Computed values

When the reaction CH3C(C)CH3* → CH3C(C)CH2* + H* on Ru(10-15) is calculated with harmonic transition-state theory on optB88-vdW//rev-vdW-DF2 (remark: the same calculation in rev-vdW-DF2 missed its lab check on barriers), the log₁₀ of the forward rate constant k$_f$ (s⁻¹) at 200 °C is 12.7, the log₁₀ of the forward rate constant k$_f$ (s⁻¹) at 300 °C is 12.7, the log₁₀ of the forward rate constant k$_f$ (s⁻¹) at 400 °C is 12.7 and the base-10 logarithm of the per-site reverse rate constant in s⁻¹ at 300 °C and unit coverages is 6.2.